PaO2Cl [P63/mmc] was studied in an optimally tuned hybrid (PBE-based, with a spin-orbit correction), where its calculated lowest direct band gap minus fundamental band gap from the optimally tuned hybrid equals 0.22 eV.

Within DFT (r2SCAN), tetragonal Ho₂Cu₃AgSi₄ [P-4m2, no. 115] is found to have a volume of 16.1 Å³ per atom.

full-Heusler Ni₂ZrIn was studied in DFT (r2SCAN), where its volume equals 15.4 Å³ per atom.

Within DFT (PBE), monoclinic Li₇CuO₅(O₂)₃ [Cm, no. 8] is found to have a volume of 9.2 Å³ per atom.

Within r²SCAN+rVV10, orthorhombic Li₅PO [Pnma, no. 62] is found to have a magnetization M of 0.00 μ_B/atom.

rhombohedral Rb₂RuNbO₆ [R-3, no. 148] was studied in DFT (r2SCAN), where its density ρ equals 4.77 g/cm^3, its energy relative to competing phases equals 25 meV/atom and its E_coh equals 5.16 eV atom⁻¹.

Within DFT (r2SCAN), monoclinic Na₂HPO₄ (disodium hydrogen phosphate) [P2₁, no. 4] is found to have a magnetization M of 0.00 μ_B/atom.

Within DFT (r2SCAN), γ-pentaniobium trisilicide is found to have a magnetization M of 0.00 μ_B/atom.

tetragonal LaCoGe [P4/nmm, no. 129] (spin-restricted) was studied in DFT (PBE), where its incompressibility equals 60 GPa.

InF3 [R-3c] was studied in DFT (r2SCAN), where its magnetization M equals 0.00 μ_B/atom.

Within DFT (PBE), cubic Fe₇Pt [Im-3m, no. 229] is found to have a volume of 12.4 Å³ per atom.

rhombohedral Th₁₃Co₈Au₆Pb₁₃ [R3, no. 146] was studied in DFT (r2SCAN), where its volume equals 25.4 Å³ per atom.

orthorhombic NbFeGa [Cmcm, no. 63] was studied in DFT (r2SCAN), where its volume equals 14.4 Å³ per atom.

orthorhombic Mn₂TiO₄ (manganese orthotitanate) [Fddd, no. 70] was studied in a study of an altermagnet's splitting in HSE06 (with r²SCAN+U's k-mesh correction) (remark: from a coarse k-mesh), where its average altermagnetic spin splitting (HSE06) equals 0.156 eV.

orthorhombic TiSnSe₂S [Pnma, no. 62] was studied in HSE06+D3, where its calculated E_g equals 0.71 eV.

monoclinic Ba₂GeSe₄ [P2₁/m, no. 11] was studied in DFT (PBE), where its calculated E_g equals 1.37 eV.

cubic Ba₃Ir₄In₄ [I-43m, no. 217] was studied in DFT (r2SCAN), where its density ρ equals 9.56 g/cm^3, its E_coh equals 4.44 eV atom⁻¹ and its total density of states (TDOS) at E_F equals 0.90 per eV per atom.

LaIrSi [I41md] was studied in DFT (PBE), where its magnetization M equals 0.00 μ_B/atom.

tetragonal PdPt₈Pb [I4/mmm, no. 139] was studied in DFT (r2SCAN), where its volume equals 16.0 Å³ per atom.

Within r²SCAN, harmonic, rhombohedral ordered Cs₀.₈Rb₀.₂Br [R-3m, no. 166] is found to have a r2SCAN-calculated lowest optical vibrational frequency at Γ (minus sign for imaginary modes) of 36 cm^-1, a highest Γ-point phonon frequency without LO-TO splitting (r2SCAN) of 92 cm^-1, a r2SCAN frequency of the softest cell-doubling mode (imaginary shown as negative) of 20 cm^-1, a max. imag. phonon freq. (r2SCAN, listed as negative, 0 if none) of 0 cm^-1, a maximum phonon energy ħω_max (r²SCAN) of 112 cm^-1 and a r²SCAN mean phonon frequency of 61 cm^-1.

Within a fit to the RPA's screening (on r²SCAN's bands), monoclinic Y2O3 [C2/m] is found to have a screening wavenumber of 1.43 Å⁻¹.

Within DFT (r2SCAN), ReRu [Pmma] is found to have a density ρ of 16.97 g/cm^3, an energy relative to competing phases of -19 meV/atom, an E_coh of 7.02 eV atom⁻¹ and a total density of states (TDOS) at E_F of 0.73 per eV per atom.

Within r²SCAN+U, triclinic KNa₂MnF₆ [P-1, no. 2] is found to have a density ρ of 3.12 g/cm^3 and an energy relative to competing phases of 11 meV/atom.

U4ZrSiSb3 [P-6c2] was studied in DFT (PBE), where its formation energy from the elements equals -0.32 eV atom⁻¹.

InOF [Fddd] was studied in DFT (r2SCAN), where its formation energy from the elements equals -2.24 eV atom⁻¹.

orthorhombic Sr₂CuF₆ [Cmce, no. 64] was studied in DFT (PBE), where its calculated E_g^dir equals 1.75 eV.

Within DFT (r2SCAN), La2GdAu3In3 [Amm2] is found to have a formation energy from the elements of -0.84 eV atom⁻¹.

hexagonal LiTaSe₂ [P-6m2, no. 187] was studied in DFT (r2SCAN), where its volume equals 19.6 Å³ per atom.

hexagonal EuPdP [P6₃/mmc, no. 194] was studied in DFT (r2SCAN), where its magnetization M equals 2.22 μ_B/atom.

Within hybrid DFT (HSE06), monoclinic PtGa₂Br₈ [C2/m, no. 12] is found to have a calculated E_g of 3.27 eV.

EuIBr [P3m1] was studied in r²SCAN+U, with Eu²⁺ and U = 5 eV, where its lowest empty 4f level in r2SCAN+U equals 11.1 eV and its top of the occupied 4f states (r2SCAN+U) equals 0.7 eV.

rhombohedral LiFePt₃O₈ [R-3m, no. 166] was studied in DFT (r2SCAN), where its largest local moment equals 3.97 Bohr magnetons, its μ_0M_s equals 0.00 T and its energy of the lowest non-ferromagnetic order relative to the ferromagnetic state equals -6 meV per magnetic atom.